Computed values

At the PBEsol ΔSCF on r2SCAN+rVV10 geometries level, an O atom (bonded to H and C) of intact adsorbed HCOOH on bare Cu(111) (coverage 1.14 per nm²) (remark: not checked against measurements) shows a core-level O 1s binding-energy shift (relative to O bonded to H and C in gaseous HCOOH, after adding the adsorbate-free surface's work function) of -2.33 eV.
According to B2GP-PLYP-D3(BJ)//ωB97X-D3(BJ), gaseous TiClBr (name: bromochlorotitanium) has a vertical ionization energy of 8.35 eV.
At the PBE0-D3(BJ)/SMD//B3LYP-D4 level, the aqueous Sc(OH)F(H$_{2}$O)-OSc(OH)$_{2}$(H$_{2}$O) + HF reaction (Sc–O cleavage, Sc$_{2}$O$_{3}$ cluster model) (pathway with the entering group first bound to the metal, at 1 M etchant with 3 more explicit waters) (remark: this method missed its lab check; the change with temperature is unreliable; the metal has fewer neighbors than in many solids, so may react far more easily than its film; the metal may hold too few waters; ωB97M-V's barriers on metals are below measured ones; forms with a further bridge, which can be much lower, were left out) shows a log10 of the Eyring rate per bond in s⁻¹ (80 °C, 1 mol/L of etchant) of 6.1.
According to transition-state theory on rev-vdW-DF2//r2SCAN+rVV10 (no better than guessing on published processes), the initial uptake of RuO4 after the inhibitor 1,2,4-triazole (100 Pa; a full layer wherever it stays) on clean Ru(0001) vs. methylated amorphous SiO$_{2}$ as a proxy for SiOCH, with Si-CH$_{3}$ and OH densities of 2.8 and 1.4 nm⁻² (10 Pa precursor partial pressure) (remark: this method missed its lab check on sticking probabilities; first steps on ideal surfaces, not a film's selectivity; one patch of a glass that a learned potential made; the slab may have a lower form; this approach missed its lab check on selectivity; uptake on Ru(0001) may be too high; uptake on SiOCH may be too low) has a log10 of the uptake rate on Ru(0001) over that on SiOCH (150 °C) of 13.8, a log10 of the uptake rate on Ru(0001) over that on SiOCH (250 °C) of 11.9 and a log10 of the uptake rate on Ru(0001) over that on SiOCH (350 °C) of 10.6.
According to r2SCAN+rVV10, AlN, layered hexagonal, buckling suppressed by constraint, Sc dopant on 50% of cation sites (lattice-matched in plane to wurtzite (0001), biaxially strained by -1%, one SQS supercell (Al$_{24}$Sc$_{24}$N$_{48}$)) (remark: not checked against measurements) has a lattice constant a of 3.351 Å and a lattice constant c of 4.497 Å.
At the binary-encounter-Bethe (BEB) theory on Hartree-Fock orbitals with an ωB97M-V threshold level, gaseous SnHMe3 (name: hydridotrimethyltin) (remark: not checked against measurements) shows an electron-impact ionization rate coefficient (Maxwellian electrons, kT = 2 eV) of 3.9e-16 m³/s, an electron-impact ionization rate coefficient (Maxwellian electrons, kT = 3 eV) of 3.1e-15 m³/s, an electron-impact ionization rate coefficient (Maxwellian electrons, kT = 5 eV) of 2e-14 m³/s and an electron-impact ionization rate coefficient (Maxwellian electrons, kT = 10 eV) of 1e-13 m³/s.
At the harmonic transition-state theory on optB88-vdW//rev-vdW-DF2 level, the reaction RhO(MeCp)* → Rh(MeCp)* + O* on Rh(211) (remark: the same calculation in rev-vdW-DF2 missed its lab check on barriers) shows a log10 of the forward rate constant in s⁻¹ (200 °C) of 11.6, a log10 of the forward rate constant in s⁻¹ (300 °C) of 11.7, a log10 of the forward rate constant in s⁻¹ (400 °C) of 11.9 and a log10 of the backward rate constant in s⁻¹ (300 °C, per site at unit coverages) of 7.9.
According to rev-vdW-DF2, AlH3 adsorbed on Al-terminated RuAl(100) (remark: this method missed its lab check on binding energies) has a harmonic free energy of adsorption at 10 Pa (200 °C) of -1.13 eV, a harmonic free energy of adsorption at 10 Pa (300 °C) of -0.88 eV and a harmonic free energy of adsorption at 10 Pa (400 °C) of -0.62 eV.